Calculated properties

## second saddle point on the path by which water cleaves the Al–Sb bond of the AlSb model compound AlCl2(H2O)-SbH2 in aqueous solution, 3 further explicit waters, in pure water, hydrolysis; at this point: H transfer
ωB97M-V/SMD//B3LYP-D4 results
intrinsic atomic orbital charge on the central Al: 1.21 e
intrinsic atomic orbital charge on the leaving Sb: -0.14 e